Calculated properties

orthorhombic TiMo2 [#69], ε_biax = +0.5% in the (010) plane by EAM (force field) → energy relative to the unstrained cell 0.918 meV/atom, mean in-plane stress, positive in tension 1.800 GPa
YGaN2 [P3m1], +1.2% biaxial strain in the (0001) plane by PET-OMat-S (machine-learned potential) → energy relative to the unstrained cell 1.806 meV/atom, mean in-plane stress, positive in tension 1.493 GPa
kalsilite (KAlSiO4) [#173], ε_biax = +1% in the (0001) plane by DFT-PBEsol → energy relative to the unstrained cell 0.801 meV/atom, mean in-plane stress, positive in tension 1.138 GPa
trigonal TiSi7C8 [#156], ε_biax = -4.5% in the (0001) plane by PET-OMat-S (machine-learned potential) → energy relative to the unstrained cell 78.69 meV/atom, mean in-plane stress, positive in tension -28.13 GPa
hexagonal NiCu [#187], ε_biax = -3% in the (0001) plane by MEAM (force field) → energy relative to the unstrained cell 26.51 meV/atom, mean in-plane stress, positive in tension -13.62 GPa
monoclinic Ge5Si3 [#8], -2% uniaxial strain parallel to [010] by GFN1-xTB (tight binding) → energy relative to the unstrained cell 3.285 meV/atom, uniaxial stress, positive in tension -2.219 GPa
monoclinic Sc2AlN3 [#12], ε = -4.5% along [100], all other strain components zero by PET-MAD-S 1.6+D3(BJ) (machine-learned potential) → energy relative to the unstrained cell 34.03 meV/atom, uniaxial stress, positive in tension -24.56 GPa
monoclinic Ta4VCN4 [#8], -1.5% uniaxial strain parallel to [001] by PET-MAD-S 1.6 (machine-learned potential) → energy relative to the unstrained cell 3.429 meV/atom, uniaxial stress, positive in tension -7.323 GPa
rhombohedral SnGeTe2 [#166], (0001)-plane biaxial strain: +1.6%, cell clamped out of plane by DFT (r2SCAN) → energy relative to the unstrained cell 4.767 meV/atom, mean in-plane stress, positive in tension 1.664 GPa
tetragonal MoWO6 [#123], (001)-plane biaxial strain: +1.5%, cell clamped out of plane by PET-OMat-S (machine-learned potential) → energy relative to the unstrained cell 11.20 meV/atom, mean in-plane stress, positive in tension 8.219 GPa
tetragonal In3SbP2 [#119], (110)-plane biaxial strain: -1.5%, cell clamped out of plane by PET-OMat-S (machine-learned potential) → energy relative to the unstrained cell 4.670 meV/atom, mean in-plane stress, positive in tension -1.746 GPa
orthorhombic Ba2TiPbO6 [#38], ε_biax = +1.5% in the (001) plane by DFT (r2SCAN) → energy relative to the unstrained cell 5.266 meV/atom, mean in-plane stress, positive in tension 3.744 GPa
monoclinic YGa2AlN4 [#6], +0.8% uniaxial strain parallel to [100] by PET-OMat-S (machine-learned potential) → energy relative to the unstrained cell 0.422 meV/atom, uniaxial stress, positive in tension 1.389 GPa
tetragonal CdTeMoO6 [#113], (001)-plane biaxial strain: +2.4%, cell clamped out of plane by PBE+D3(BJ) → energy relative to the unstrained cell 8.303 meV/atom, mean in-plane stress, positive in tension 4.044 GPa
rhombohedral AgCrTe2 [#160], ε_biax = +1% in the (0001) plane by SevenNet-l3i5 (machine-learned potential) → energy relative to the unstrained cell 1.091 meV/atom, mean in-plane stress, positive in tension 0.666 GPa
monoclinic NiSnNb2O8 [#12], (001)-plane biaxial strain: +1%, cell clamped out of plane by PET-OMat-S (machine-learned potential) → energy relative to the unstrained cell 2.011 meV/atom, mean in-plane stress, positive in tension 2.213 GPa
19H-SiC [#156], ε_biax = -1% in the (10-10) plane by non-SCC DFTB (tight binding) → energy relative to the unstrained cell 3.515 meV/atom, mean in-plane stress, positive in tension -5.508 GPa
alpha-LiAlO2 [#166], (0001)-plane biaxial strain: +2.4%, cell clamped out of plane by PBEsol+D3 → energy relative to the unstrained cell 13.66 meV/atom, mean in-plane stress, positive in tension 10.91 GPa
cubic TiCo [#221], ε_biax = +0.75% in the (001) plane by MEAM (force field) → energy relative to the unstrained cell 1.434 meV/atom, mean in-plane stress, positive in tension 2.463 GPa
tetragonal MnO2 [#102], ε_biax = -1.5% in the (001) plane by PET-OMat-S (machine-learned potential) → energy relative to the unstrained cell 4.726 meV/atom, mean in-plane stress, positive in tension -5.324 GPa
rock-salt InN, ε_biax = +0.75% in the (001) plane by DFT-PBEsol → energy relative to the unstrained cell 1.177 meV/atom, mean in-plane stress, positive in tension 2.139 GPa
Li4Fe4As3Bi [P4mm], -0.8% uniaxial strain along [001] by MACE-MPA-0 (machine-learned potential) → energy relative to the unstrained cell 0.253 meV/atom, uniaxial stress, positive in tension -0.643 GPa
orthorhombic Ta2O5 [#59], ε_biax = +1.2% in the (001) plane by DFT-PBEsol → energy relative to the unstrained cell 6.587 meV/atom, mean in-plane stress, positive in tension 6.614 GPa
Al4SbP3 [P-43m], +2% uniaxial strain along [001] by GFN1-xTB (tight binding) → energy relative to the unstrained cell 1.637 meV/atom, uniaxial stress, positive in tension 1.224 GPa